Computed values

AgTi$_{2}$ (I4/mmm), Si-for-Ag substitution (Si$_{Ag}$), 1 in 9 by DFT-LDA => DOS near E$_{F}$ (about ±0.4 eV) 0.938 states/eV per atom
Y2Au2Hg3 (C2/m) by HSE06 hybrid DFT => DOS near E$_{F}$ (about ±0.4 eV) 0.460 states/eV per atom
Al$_{2}$AgSc$_{2}$ (P4/mbm), Au-for-Ag substitution (Au$_{Ag}$), 1 in 6 by MS0 => DOS near E$_{F}$ (about ±0.4 eV) 0.622 states/eV per atom
Sn$_{2}$TaBa$_{3}$O$_{9}$ (P2/m), neutral O vacancy (V$_{O}$) (site 1 of 4), 30-atom cell by r2SCAN meta-GGA => DOS near E$_{F}$ (about ±0.4 eV) 0.000 states/eV per atom